First-principles data

Compound; Symmetry; Theory; Remark; Formation energy referenced to the Immm phases of BaZn2O3 and BaCd2O3 [meV/atom]
Ba2ZnCd3O6; C2; WC; doubtful: the cell and its end members may not have kept one structure; 15.17